## amorphous InGaZnO4 (cooled at 3 K/ps), Ga atom (bonded to 4 O; 3.72 Å from the defect) at an O vacancy (charge +2; the missing O was bonded to 2 Ga and 2 Zn; nearest metals Ga at 2.1 Å, Zn at 2.2 Å, Zn at 2.3 Å, Ga at 2.3 Å and In at 3.4 Å)
LAK on r2SCAN geometries results
remark: such values missed their lab check; a learned potential made the glass
⁷¹Ga quadrupole coupling C_Q (eQV_zz/h): 17.4 MHz